{"formula": "Y₃AgGa₁₂", "sg": "No. 123", "xc": "r2SCAN", "imaginary part of the dielectric constant due to interband transitions at 0.5 eV": 86, "imaginary part of the dielectric constant due to interband transitions at 0.75 eV": 67, "imaginary part of the dielectric constant due to interband transitions at 1 eV": 71, "imaginary part of the dielectric constant due to interband transitions at 1.25 eV": 52, "imaginary part of the dielectric constant due to interband transitions at 1.5 eV": 48, "imaginary part of the dielectric constant due to interband transitions at 2 eV": 34}
{"formula": "C₆H₄ClN₃", "sg": "No. 43", "xc": "r²SCAN+rVV10", "nearest-neighbour C–H distance [Å]": 1.08, "N–N nearest-neighbor distance [Å]": 1.30, "nearest-neighbour C–N distance [Å]": 1.36, "nearest-neighbour N–Cl distance [Å]": 1.70}
{"formula": "Na₂Fe(CO₃)(PO₄)", "sg": "No. 11", "xc": "r²SCAN+U", "⟨μ_spin(Fe)⟩ including induced moments [μ_B]": 5}
{"formula": "AgNiP₄O₁₂", "sg": "No. 15", "xc": "r²SCAN+U", "calculated lowest direct bandgap [eV]": 1.09}
{"formula": "CuInS2", "sg": "R3m", "xc": "r2SCAN", "magnitude of CQ(In) [MHz]": 39.0, "position of the highest-frequency peak in the indium NQR spectrum [MHz]": 6.50}
{"formula": "Mg₂PdIn", "sg": "No. 194", "xc": "r2SCAN", "color coordinate L*": 81, "CIELAB a*": 0.00, "CIELAB b*": 1, "C*": 1}
{"formula": "Rb₂Mg₃GeP₄", "sg": "No. 21", "xc": "r²SCAN+rVV10", "occupation n_4p per Rb atom": 6.0, "centre of gravity of the occupied Rb 4p states with respect to the top of the valence band [eV]": -11.26, "occupation n_4s per Ge atom": 1.3, "centre of gravity of the occupied Ge 4s states with respect to the top of the valence band [eV]": -9.40, "occupation n_4p per Ge atom": 2.6, "occupation n_3p per P atom": 4.5}
{"formula": "SrMgAmRuO₆", "sg": "No. 7", "xc": "r2SCAN", "magnetization M [μB/atom]": 0.30}